Simulation summary

When a free-standing (100) slab of tetragonal (P42/nmc) Hf0.5Zr0.5O2 with 10 cation layers (indexed on a 3.6 × 3.6 × 5.2 Å cell, Hf and Zr in alternate planes, bare) is calculated with r2SCAN+rVV10 (remark: not checked against measurements; it may have no barrier to the lower form; only metastable), the cation sublattice layer spacing L1–L2 (L1 at the surface, both faces averaged) is 1.498 angstrom, the cation sublattice layer spacing L2–L3 (L1 at the surface, both faces averaged) is 1.964 angstrom, the cation sublattice layer spacing L3–L4 (L1 at the surface, both faces averaged) is 1.750 angstrom, the cation sublattice layer spacing L4–L5 (L1 at the surface, both faces averaged) is 1.809 angstrom and the cation sublattice layer spacing L5–L6 (L1 at the surface, both faces averaged) is 1.790 angstrom.

When the aqueous cleavage of the Hf-O bond of HfF3-OSi(OH)3 (a cluster model of a silicate of Hf) by acid hydrolysis with H3O⁺ (3 further explicit waters, etchant at 1 mol/L, hydrolysis) is calculated with r2SCAN-D4/SMD//B3LYP-D4 (remark: this method missed its lab check; the change with temperature is unreliable; the metal has fewer neighbors than in many solids, so may react far more easily than its film; the metal may hold too few waters; ωB97M-V's barriers on metals are below measured ones; forms with a further bridge, which can be much lower, were left out), the lg(k/s⁻¹) per bond from Eyring theory at 80 °C and c(etchant) = 1 mol/L is 8.0 and the lg(k/s⁻¹) per bond from Eyring theory at 160 °C and c(etchant) = 1 mol/L is 8.8.

When CoSn-type PbRh is calculated with RPBE (remark: not checked against measurements; the lattice has imaginary phonons at 295 K in one or more functionals), the areal ballistic conductance for transport normal to the (0001) plane is 0.806 ×10¹⁵ S/m², the areal ballistic conductance for transport normal to the (10-10) plane is 0.232 ×10¹⁵ S/m², the areal ballistic conductance for transport normal to the (11-20) plane is 0.238 ×10¹⁵ S/m², the areal ballistic conductance for transport normal to the (10-11) plane is 0.616 ×10¹⁵ S/m² and the ⟨G/A⟩ in the ballistic limit, averaged over all plane normals is 0.468 ×10¹⁵ S/m².

When Al on Si's site next to As on Si's site in α-quartz SiO2 (P3221) (charge -1, spin 1/2, about C1 symmetry, nucleus: As with 4 O at 1.69 to 1.85 Å, part of the defect and with the most spin) is calculated with DFT-HSE06 (remark: this charge is never the stable one; the isotropic part lacks core polarization; in a test radical the isotropic part was over 25% off the all-electron value), the smallest-magnitude principal value of the ⁷⁵As hyperfine tensor is 3941 MHz, the arsenic-75 hyperfine tensor eigenvalue with the middle absolute value is 3980 MHz and the arsenic-75 hyperfine tensor eigenvalue with the largest absolute value is 4244 MHz.

When gaseous BH(OH2) (name: aquahydridoboron) is calculated with ωB97M-V//ωB97X-D3(BJ) (remark: a structure keeps a stray imaginary mode), the contribution of boron 2p atomic orbitals to the molecular orbital that loses an electron on vertical ionization is 48 %, the contribution of boron 2s atomic orbitals to the molecular orbital that loses an electron on vertical ionization is 37 %, the contribution of hydrogen 1s atomic orbitals to the molecular orbital that loses an electron on vertical ionization is 8 %, the share of the vertical-ionization hole orbital not accounted for by the isolated atoms' occupied shells is 6 % and the RMS radius of the orbital vacated by vertical ionization is 1.4 angstrom.

When a self-supporting film (orientation (001), thickness 1.14 nm) of TaP (tantalum phosphide) (I41md) (8 atomic layers, unlike faces with the top one Ta-terminated) is calculated with PBEsol on rescaled r2SCAN geometries (remark: not checked against measurements), the excess energy with respect to bulk at 0 K is 0.469 eV per atom and the energy relative to bulk, normalised to the nominal surface area (T = 0 K) is 2.75 J m⁻².

When the reaction cyclo[CCCHCHCHCH]* → CCHCHCHCHC* on Rh(111) is calculated with RPBE//rev-vdW-DF2 (remark: not checked against measurements), the reaction energy E_rxn, non-interacting separate adsorbates is -0.05 eV.

We ran PW6B95-D3(BJ)//ωB97X-D3(BJ) on the gas-phase silylation Ti(N(CH3)2)2Cl2 + SiH4 → Ti(N(CH3)2)(SiH3)Cl2 + HN(CH3)2 (remark: not checked against measurements) and found that its activation enthalpy at 298 K relative to the separated reactants on the singlet surface is 137.6 kJ/mol.

We ran r2SCAN+rVV10 on ZrO2 in the tetragonal P42/nmc structure with La replacing 6.25% of the cations, charge-balanced by vacancies on 1.56% of the O sites (clamped to the polar phase's (001) plane at -2% biaxial strain, in its own lowest orientation, one quasi-random Zr30La2O63 cell) (remark: not checked against measurements) and found that its shortest axis of the pseudocubic unit cell is 4.985 angstrom, its median of the three pseudocubic lattice parameters is 5.194 angstrom and its longest cell edge in the pseudocubic setting is 5.255 angstrom.

When gaseous cyclopentanone is calculated with ωB97X-D3(BJ), the stockholder (Hirshfeld) charge on O is -0.27 e, the charge from Hirshfeld population analysis on the C atom with no H attached is 0.15 e, the algebraically smallest Hirshfeld charge of an individual CH2 moiety is 0.02 e and the most positive Hirshfeld fragment charge of any CH2 unit is 0.04 e.

We ran RPBE on gold diffusion in bulk face-centered cubic copper (remark: the same calculation in r2SCAN missed its lab check) and found that its E_m(Au_Cu–V_Cu) is 0.70 eV.

We ran DD-RSH-CAM on a hydrogen substitutional on oxygen in corundum-type gallium(III) oxide (remark: this method missed its lab check) and found that its q_max (stable charge states) is 1 e and its lowest stable charge state q is 0.00 e.

When Zr(NEtMe)4 adsorbed on bare Ru(0001) (coverage 0.63 per nm², intact) is calculated with vdW-DF2 (remark: the same calculation in r2SCAN+rVV10 missed its lab check), the adsorbate binding energy E_b (more negative = stronger binding) is -1.76 eV.

When an In atom (bonded to 5 O; 3.44 Å from the defect) at interstitial H (charge +1; as a hydroxyl; nearest metals Zn at 2.5 Å, In at 2.7 Å, Ga at 2.8 Å, Ga at 3.0 Å and In at 3.1 Å) in amorphous In-Ga-Zn oxide (In:Ga:Zn = 3:1:2) is calculated with LAK on r2SCAN geometries (remark: such values missed their lab check, which had only other elements; a learned potential made the glass; the structure isn't a minimum in HSE06; the sign means little, as η is near 1), the ¹¹⁵In quadrupolar coupling constant C_Q is -306 MHz.

We ran DFT-r2SCAN on hydrogen interstitial (H_i) in a-In-Ga-Zn-O with In:Ga:Zn = 1:1:2 (charge 0, with H bonded to Zn at 1.76 Å, and 2.31 Å from the nearest O) (remark: a learned potential made the glass) and found that its Bader charge of H is -0.15 e.

We ran PBEsol (partly with r2SCAN force constants) + T-matrix and Boltzmann transport on an antimony substitutional on zinc in ZnInGaO4 (indium gallium zinc oxide) (R3m) (ordered model, charge +3, no free-carrier scattering, 1e20 defects/cm³, averaged over directions) (remark: the same calculation in r2SCAN missed its lab check on dopants that give free carriers; the defect's scattering is probably a little low; the real, disordered material conducts heat much less well) and found that its lattice thermal conductivity at 300 K with a boundary scattering length of 20 nm is 4.37 W/(m·K), its lattice thermal conductivity at 300 K with a boundary scattering length of 100 nm is 7.08 W/(m·K) and its lattice thermal conductivity at 300 K with a boundary scattering length of 1000 nm is 11.7 W/(m·K).